Formula; System; Method; Result
gaseous AsI; -; PBE0-D3(BJ); "As-I bond distance, center to ligand 2.486 Å; q_IAO of the central As 0.04 e; net atomic charge of the central arsenic atom by Bader partitioning 0.21 e"
gaseous AsI3; name: arsenic triiodide; ωB97X-D3(BJ); "centre-to-ligand As–I distance 2.512 Å; ∠I–As–I 100 °"